Simulation summary

Formula; System; Theory; Remark; Elastic stiffness constant C11 [GPa]; Elastic stiffness constant C22 [GPa]; Elastic stiffness constant C33 [GPa]; Elastic stiffness constant C23 [GPa]; Elastic stiffness constant C13 [GPa]; Elastic stiffness constant C12 [GPa]
polar orthorhombic (Pca21) HfO2 with Mg on 3.12% of the cation sites and Ta on 6.25% of the cation sites; stress-free, one quasi-random Hf29Ta2MgO64 cell, single domain, axis 1 the long one and 3 along the polarization as counted from fluorite; r2SCAN+rVV10; not checked against measurements; 397; 412; 401; 131; 113; 151